DFT results

According to DFT-PBEsol, Y<sub>5</sub>NiSe<sub>4</sub> in I4/m (under biaxial strain of +2.4% in the (001) plane, other dimensions fixed) has a near-Fermi-level density of states (DOS, window half-width ≈ 0.2 eV) of 0.715 states/eV per atom, an elastic strain energy of 15.43 meV atom⁻¹ and an average in-plane stress (tensile positive) of 4.144 GPa. According to optB88-vdW, U2Ta in P6/mmm has a near-Fermi-level density of states (DOS, window half-width ≈ 0.2 eV) of 1.583 states/eV per atom and an average Fermi velocity of 2.098 10⁵ m/s. At the r2SCAN+rVV10 level, Ta<sub>3</sub>NbW<sub>2</sub>Co<sub>2</sub> in Pmm2 (remark: doubtful: a missing or small moment may come from starting with too little spin, or none) shows a near-Fermi-level density of states (DOS, window half-width ≈ 0.2 eV) of 0.840 states/eV per atom. At the mBEEF level, Ta3Nb2W3 in Immm shows a near-Fermi-level density of states (DOS, window half-width ≈ 0.2 eV) of 0.874 states/eV per atom. According to TASK, IrCuZnGa in I-4m2 has a near-Fermi-level density of states (DOS, window half-width ≈ 0.2 eV) of 0.272 states/eV per atom and an average Fermi velocity of 8.196 10⁵ m/s. At the r2SCAN+rVV10 level, Sc5HfAu4 in P4/mmm shows a near-Fermi-level density of states (DOS, window half-width ≈ 0.2 eV) of 0.702 states/eV per atom. According to OFR2, Sc<sub>4</sub>CP<sub>2</sub> in I4/mmm has a near-Fermi-level density of states (DOS, window half-width ≈ 0.2 eV) of 0.829 states/eV per atom. At the DFT-HSE06 level, Hf<sub>2</sub>Rh<sub>2</sub>GaAl in P-6m2 (in the unit cell of Ti<sub>2</sub>Rh<sub>2</sub>GaAl) shows a near-Fermi-level density of states (DOS, window half-width ≈ 0.2 eV) of 0.344 states/eV per atom.